Simulation summary

At the transition-state theory on rev-vdW-DF2//r²SCAN+rVV10 level, the reaction Mo(NMe2)3* + H2 → MoH(NMe2)2* + HNMe2 on amorphous HfO2 at a coverage of 6.7 OH/nm² after conversion of one O-H* site to O-Mo(NMe₂)₃* by Mo(NMe₂)₄ with release of HNMe₂ (10 Pa gas pressure, 1.19 nm² cell) (remark: not checked against measurements; one patch of a glass that a learned potential made; the precursor's own reaction is doubtful) shows a log10(net TOF / s⁻¹) at 150 °C, without competing reactions of -5.6, a log10(net TOF / s⁻¹) at 250 °C, without competing reactions of -4.0, a log10(net TOF / s⁻¹) at 350 °C, without competing reactions of -2.9 and a log10(net TOF / s⁻¹) at 450 °C, without competing reactions of -2.2.
According to transition-state theory on rev-vdW-DF2//r²SCAN+rVV10, the reaction [C8H18O3P]H* + MoCl5 → [C8H18O3P]MoCl4* + HCl at a full inhibitor layer of octylphosphonic acid (bound by OctPO3H2 → OctPO3H2*; 4.5 per nm²) on amorphous Al2O3 film surface with an areal OH density of 7.2/nm² (10 Pa gas pressure, 1.11 nm² cell) (remark: not checked against measurements; a chelated product may be lower; from a constrained structure, not a true saddle; one patch of a glass that a learned potential made; the reference layer relaxed to a lower form; the slab has a lower form; with estimated vibrations) has a log10(net TOF / s⁻¹) at 250 °C, without competing reactions of -25.9, a log10(net TOF / s⁻¹) at 400 °C, without competing reactions of -20.7 and a log10(net TOF / s⁻¹) at 550 °C, without competing reactions of -17.3.
At the transition-state theory on rev-vdW-DF2//r²SCAN+rVV10 level, the reaction [C4H9S]* + Hf(NMe2)4 → NMe2* + [C4H9S]Hf(NMe2)3 (Hf(NMe2)4 = tetrakis(dimethylamido)hafnium) at a full inhibitor layer of butanethiol (bound by BuSH + OH* → C4H9S* + H2O; 5.5 per nm²) on (0001) facet of wurtzite-type ZnO bearing 5.6 bridging hydroxyl (OH) groups per square nanometer (10 Pa gas pressure, 1.44 nm² cell) (remark: not checked against measurements; from a constrained structure, not a true saddle; the polar slab has an unscreened field; with estimated vibrations) shows an Arrhenius activation energy referenced to the adsorbed state at 250 °C of 7.30 eV, a log10 of the rate constant from the adsorbed state in s⁻¹ at 250 °C of -62.7 and a log10 of the reactive sticking coefficient at 250 °C of -78.2.
At the transition-state theory on r²SCAN+rVV10 level, the reaction [C5H9O2]* + Mo(CO)6 → [C5H9O2]Mo(CO)5* + CO at a full inhibitor layer of pivalic acid (bound by tBuCOOH → C5H9O2* + ½ H2; 3.9 per nm²), less one molecule per cell, on TiN (100), bare (10 Pa gas pressure, 1.78 nm² cell) (remark: not checked against measurements; from a constrained structure, not a true saddle; its electronic state is in doubt; the final products' energy is unknown; with estimated vibrations) shows a log10(net TOF / s⁻¹) at 150 °C, without competing reactions of -50.6, a log10(net TOF / s⁻¹) at 250 °C, without competing reactions of -41.3 and a log10(net TOF / s⁻¹) at 350 °C, without competing reactions of -35.0.